First-principles data

Calculations on CsCoFeO4 (I-4) with DFT-r2SCAN yield a calculated density of 3.75 g/cm3, a decomposition energy ΔE$_d$ (compound minus competing phases) of 27 meV atom⁻¹ and an E$_{coh}$ of 4.59 eV/atom.